We ran B2GP-PLYP-D3(BJ)//ωB97X-D3(BJ) on the gas-phase dissociative electron attachment e⁻ + MeNHNH2 → NHMe⁻ + NH2 (parent molecule: methylhydrazine) (remark: not checked against measurements) and found that its thermochemical threshold energy at 0 K is 2.22 eV.

When the gas-phase dissociative electron attachment e⁻ + Sc(OMe)2 → Sc(OMe)⁻ + OCH3 is calculated with PBE0-D3(BJ)//ωB97X-D3(BJ) (remark: not checked against measurements), the thermochemical threshold energy at 0 K is 4.04 eV.

We ran PBE0-D3(BJ)//ωB97X-D3(BJ) on the gas-phase dissociative ionization e⁻ + GaH3(OH2) → GaH3⁺ (as loosely held pieces) + H2O + 2 e⁻ (remark: not checked against measurements) and found that its thermochemical threshold energy at 0 K is 10.55 eV.

We ran CCSD(T)//ωB97X-D3(BJ) on the gas-phase ion-pair formation e⁻ + BH2(OMe) → BH(OMe)⁺ + H⁻ + e⁻ (remark: not checked against measurements) and found that its thermochemical threshold energy at 0 K is 10.04 eV.

When the gas-phase dissociative electron attachment e⁻ + TeH(SMe) → Te(SMe) + H⁻ is calculated with B2GP-PLYP-D3(BJ)//ωB97X-D3(BJ) (remark: not checked against measurements), the thermochemical threshold energy at 0 K is 1.93 eV.

When the gas-phase ion-pair formation e⁻ + ZrF4(thf) → ZrF3(thf)⁺ + F⁻ + e⁻ (thf: tetrahydrofuran) is calculated with ωB97M-V//ωB97X-D3(BJ) (remark: not checked against measurements), the thermochemical threshold energy at 0 K is 8.93 eV.

We ran CCSD(T)//ωB97X-D3(BJ) on the RuO2F2 + O⁻ channel of DEA to gaseous RuO3F2 (remark: not checked against measurements; some of this molecule's thresholds have a large triples correction) and found that its thermochemical threshold energy at 0 K is 0.51 eV.

When the gas-phase dissociative electron attachment e⁻ + Zr(NCO)4 → Zr(NCO)3 + NCO⁻ is calculated with B2GP-PLYP-D3(BJ)//ωB97X-D3(BJ) (remark: not checked against measurements), the thermochemical threshold energy at 0 K is 1.73 eV.

When the gas-phase dissociative ionization e⁻ + SOF3 → SF3⁺ + O + 2 e⁻ is calculated with CCSD(T)//ωB97X-D3(BJ) (remark: not checked against measurements), the thermochemical threshold energy at 0 K is 12.21 eV.

We ran r2SCAN-D4//ωB97X-D3(BJ) on the gas-phase DEA pathway from CF3CHFCHF2 to the fragment anion CF3⁻ and its neutral counterpart CHF2CHF (parent molecule: 1,1,1,2,3,3-hexafluoropropane) (remark: not checked against measurements) and found that its thermochemical threshold energy at 0 K is 2.15 eV.

We ran r2SCAN-D4//ωB97X-D3(BJ) on the gas-phase dissociative electron attachment e⁻ + Zn(tBu)2 → Zn(tBu)⁻ + tBu (remark: not checked against measurements) and found that its thermochemical threshold energy at 0 K is 1.30 eV.

We ran r2SCAN-D4//ωB97X-D3(BJ) on the gas-phase ion-pair formation e⁻ + WCp(NO) → WCp⁺ + NO⁻ + e⁻ (remark: not checked against measurements; a ground state's spin is unsure) and found that its thermochemical threshold energy at 0 K is 10.21 eV.

When the gas-phase dissociative electron attachment e⁻ + CrOF4 → CrOF3 + F⁻ is calculated with ωB97M-V//ωB97X-D3(BJ) (remark: not checked against measurements; the double hybrid and the other functionals disagree), the thermochemical threshold energy at 0 K is -1.98 eV.

When the S⁻ + WS2⁺ ion-pair channel of gas-phase WS3 under electron impact is calculated with B2GP-PLYP-D3(BJ)//ωB97X-D3(BJ) (remark: not checked against measurements; spin-contaminated), the thermochemical threshold energy at 0 K is 11.15 eV.

When the gas-phase dissociative ionization e⁻ + BF(NH2) → BF⁺ + NH2 + 2 e⁻ is calculated with PBE0-D3(BJ)//ωB97X-D3(BJ) (remark: not checked against measurements), the thermochemical threshold energy at 0 K is 14.47 eV.

We ran B2GP-PLYP-D3(BJ)//ωB97X-D3(BJ) on LiCl⁺ + LiCl⁻ pair formation from an isolated [LiCl]2 molecule under electron impact (remark: not checked against measurements) and found that its thermochemical threshold energy at 0 K is 11.25 eV.